Simulation summary

Calculations on an isolated Au adatom on monolayer WSe$_2$ under 3% biaxial tensile strain with r2SCAN+rVV10 yield a shortest distance to an Se atom at the most stable adsorption site of 2.52 Å, an adatom height at the lowest-energy site, relative to the outermost atom of the clean surface of 2.21 Å, a Bader charge at the preferred adsorption site of -0.13 e and a magnitude of the Hirshfeld atomic spin population N↑ − N↓ of the adatom at the minimum-energy site of 0.61 Bohr magnetons.